Computed values

* SrCuCrAs2 in F222, No. 22: PBEsol+DMFT maximum long-time d-shell magnetic moment in the paramagnetic phase 3.120 Bohr magnetons, maximum equal-time d-shell moment 3.485 Bohr magnetons
* ScWN3 in Ama2, No. 40, on the lattice of YWN3: GW (G0W0 from HSE06) theoretical direct band gap 2.216 eV
* LaCuGa in C2/m, No. 12: MS0 (remark: doubtful: it includes the strain energy of another functional's geometry) ΔH_f -0.49 eV per atom
* Zr3VC4 in Cmmm, on the lattice of Zr3TaC4: PBEsol density of states within about 0.2 eV of the Fermi energy 0.370 states/eV per atom
* SiP in P-3m1, No. 164: PBEsol on HSE06 bands + spin-orbit coupling (remark: doubtful) 300 K hole mobility μ_p, avg. over crystal directions 263.5 cm²/(V s), μ_h (⊥ c, 300 K) 114.8 cm²/(V s), c-axis hole mobility at room temperature 560.9 cm²/(V s)
* CaVZnF6 in P312, No. 149, +2.4% biaxial strain in the (0001) plane: CAM-B3LYP theoretical VBM–CBM gap 6.18 eV
* Cs4HgP2 in R-3m, No. 166: GW (G0W0 from r2SCAN) theoretical direct band gap 1.887 eV
* Cs2AuH in R-3m, No. 166: PET-MAD-S 1.6 (machine-learned potential) (remark: without LO-TO splitting) maximum zone-center phonon frequency (no LO-TO splitting) 509 cm-1